Computed values

DFT-HSE06 predicts that tetragonal Al₃RhRu₂ (P4/mmm, tetragonal) has a density of states N(E) averaged over approximately E_F ± 0.2 eV of 0.357 states/eV per atom. DFT-PBEsol gives orthorhombic Hf₂N₂Te (Immm, orthorhombic) (remark: doubtful) an ε(0) of 28.3. DFT-PBEsol predicts that orthorhombic AlAuMoTi (Pmmm, orthorhombic) has a volume per atom of 15.3 Å³/atom. DFT-r2SCAN gives trigonal Ag₂BaIn₂Mg (P-3m1, trigonal) a volume per atom of 26.6 Å³/atom. DFT-PBEsol predicts that tetragonal AgHf₃ (P4/mmm, tetragonal) (remark: without LO-TO splitting) has a highest-frequency Γ mode without LO–TO splitting of 158 cm^-1. r2SCAN+D3(BJ) gives CuZrSe2 (P-3m1) a density of states N(E) averaged over approximately E_F ± 0.2 eV of 0.413 states/eV per atom and an avg. Fermi velocity v_F of 5.311 10⁵ m/s. DFT-r2SCAN gives triclinic Al₂MgSSeTe₂ (P1, triclinic) a lowest q = 0 optical phonon frequency ν_opt (minus sign if imaginary) of 65.29 cm^-1, a ⟨ε_∞⟩ of 5.437 and a n_avg (long-wavelength limit, mean over directions) of 2.332. PBEsol+DMFT gives Heusler MnCo2Si (Fm-3m) (+1% biaxial strain in the (001) plane) a theoretical bandgap of 0.00 eV. In experiments on unstrained MnCo2Si (full-Heusler, Fm-3m), the band gap is 0 eV (metallic, no gap). SevenNet-0 (machine-learned potential) predicts that orthorhombic Cu₂SiTe₃ (Cmc2₁, orthorhombic) has a lowest q = 0 optical phonon frequency ν_opt (minus sign if imaginary) of 24.49 cm^-1. DFT-PBEsol predicts that orthorhombic NiSbSe (Pmn2₁, orthorhombic) (remark: without LO-TO splitting) has a highest-frequency Γ mode without LO–TO splitting of 237 cm^-1. DFT-r2SCAN gives trigonal HgS₄Se₄Zn₇ (P3m1, trigonal) a cell parameter a of 3.937 Å, a lattice parameter c of 26.05 Å, a density ρ of 5.236 g/cm3 and an average distance from each atom to its closest neighbor of 2.387 Å. DFT-r2SCAN predicts that monoclinic AsCd₂ClI₂Mg (Pm, monoclinic) has a volume per atom of 34.8 Å³/atom.